amorphous phase of In-Ga-Zn-O with 4:1:1 cation stoichiometry, O atom (bonded to 1 In and 3 Zn at 1.97 to 2.14 Å), defect-free, quenched sample 1; r2SCAN with semicore states (remark: such values missed their lab check; a learned potential made the glass); C_Q (e²qQ/h) of ¹⁷O 1.88 MHz
TS1 structure on the aqueous-phase pathway for Si–Ge scission of SiH(GeH3)2-GeH3 (a molecular model of SiGe) by the OH⁻ anion, 3 further explicit waters, etchant at 1 mol/L, associative path; at this point: Si-O forms; ωB97M-V/SMD//B3LYP-D4; bond order (Wiberg) of the Si–Ge linkage to the departing fragment 0.97; central Si atomic charge (IAO) 0.26 e; leaving-germanium IAO charge 0.23 e; WBI(Si–O, forming) 0.18
vacuum-separated ZrO2 (001) slab containing 4 cation layers and constructed from the monoclinic structure (space group P21/c), bare; r2SCAN+rVV10 (remark: not checked against measurements; the k-mesh can miss a band edge); E_vac − E_CBM(bulk) averaged over both faces 3.50 eV
elementary step CH2CNCH* + * → CHCNCH* + H* on Ir(111); optB88-vdW//rev-vdW-DF2 (remark: the same calculation in rev-vdW-DF2 missed its lab check); activation energy from the adsorbed reactant 0.50 eV
(111) surface of platinum with 25% of its fcc hollows occupied by oxygen in a 2×2 superstructure; r2SCAN on r2SCAN+rVV10 geometries; WF 5.9 eV
B2H6 adsorbed on amorphous HfO2 with 6.7 OH per nm², coverage 0.84 per nm², intact; r2SCAN+rVV10 (remark: not checked against measurements; one small patch, and a learned potential made the glass); E_ads (negative for stable adsorption) -0.57 eV
adsorption of SiCl4 on Ta-terminated θ-TaN(0001) (bare), coverage 1.12 per nm², reacted: split into SiCl (on Ta) and 3 × Cl (on Ta), 3 Si-Cl bonds opened; rev-vdW-DF2 (remark: the same calculation in r2SCAN+rVV10 missed its lab check; the surface is metastable, as it has a lower form; other products may be lower); reactive adsorption energy from the gas (negative if exothermic) -7.02 eV
otherwise H-terminated Si(111), reaction SiH3Cl(g) → SiH2Cl* + H* (dissociative adsorption) at two neighbouring top atoms (bare Si and bare Si), 1.15 nm² cell; HSE06-D3(BJ)//r2SCAN+rVV10 (remark: r2SCAN+rVV10 missed its lab check on barriers); energy barrier measured from the adsorbed state 0.09 eV; energy of the transition state above the separated reactants -0.33 eV; activation energy of the reverse reaction 2.37 eV; ΔE‡_overall, largest rise from any state to a subsequent one 0.09 eV